With r2SCAN meta-GGA, we obtain for GeO (P212121) a per-axis rms displacement of Ge atoms from equilibrium at 298 K of 0.104 Å and a per-axis rms displacement of O atoms from equilibrium at 298 K of 0.111 Å. With r2SCAN+rVV10 shifted to the HSE06 gap, we obtain for Sn2CaRb2Se4 (C2/m) a direct absorption coefficient at 589 nm of 20 per μm.